Computed values

crystal	space group	case	functional	remark	result
rhombohedral AlLaO$_3$	-	Er$_{Al}$ defect	r2SCAN with HSE06 band edges + a polaron self-interaction correction	such peaks were too low in GaN	emission peak if radiative (electron capture at charge +1) 3.57 eV
Al$_2$SbAs	P$\bar{4}$m2, #115	C$_{i}$ defect, ordered alloy	r2SCAN+rVV10 with HSE06 band edges	a lower state may be missing; such peaks were too low in GaN	emission peak if radiative (hole capture at charge -1) 0.65 eV